At the PET-OMAD-S (machine-learned potential) level, KCuSi2 (P4/mmm) shows a volume of 38.3 Å³ per atom.

At the HSE level, Sn3CuAg2 (R-3c) shows a volume of 21.9 Å³ per atom.

At the GGA-PBEsol level, HfNb2WSi2 (Fmm2) shows a volume of 16.0 Å³ per atom.

At the r²SCAN level, TaMnGe (P-62m) (remark: doubtful) shows a volume of 15.2 Å³ per atom.